optB88-vdW run on monoclinic Pd2Au2Cu(110) surface (C2/m, monoclinic), 3.5 Å thick finished: DOS near EF (about ±0.2 eV) = 0.666 states/eV per atom
r2SCAN+SOC run on tetragonal MoP(110) surface (I41md, tetragonal), 4.5 Å thick finished: DOS near EF (about ±0.2 eV) = 0.856 states/eV per atom
HSEsol run on TaAl6, (101)-oriented film, thickness ≈ 8 Å, indexed as {771} in the underlying cubic cell, In substituted for the outermost Al finished: DOS near EF (about ±0.2 eV) = 0.459 states/eV per atom
r²SCAN run on Au5Zn2 (C2/c), (001) surface, 7.3 Å film (remark: doubtful) finished: DOS near EF (about ±0.2 eV) = 0.286 states/eV per atom